First-principles data

| Crystal | Case | Theory | Remark | Vertical emission energy if radiative (hole capture at charge -1) [eV] |
|---|---|---|---|---|
| baddeleyite-type HfO$_2$ | pair made of N on the O site and Ta on the Hf site (N$_\text{O}$–Ta$_\text{Hf}$), on the O site with 4 Hf neighbours at a mean 2.20 Å, net spin 0 μB at charge 0 and 1 μB at charge -1 | HSE06 hybrid DFT | the host also self-traps holes; such energies were too low in their lab check | 4.20 |